First-principles data

LAK on r2SCAN geometries gives an O atom (bonded to 3 In; 3.08 Å from the defect) at an O vacancy holding one H (charge +1; as H on metal; the missing O was bonded to 1 In and 2 Ga; nearest metals Ga at 2.1 Å, Ga at 2.5 Å, In at 3.1 Å, Ga at 3.2 Å and Ga at 3.6 Å) in amorphous InGaO_x (In/Ga = 2/1) (remark: such values missed their lab check; a learned potential made the glass) a NQCC C_Q for ¹⁷O of -2.12 MHz.
PBE0-D3(BJ)//ωB97X-D3(BJ) gives the gas-phase dissociative ionization e⁻ + ZrCpMe → ZrCp + CH3⁺ + 2 e⁻ (remark: not checked against measurements; a ground state's spin is unsure) an E_th (thermochemical, 0 K) of 12.91 eV.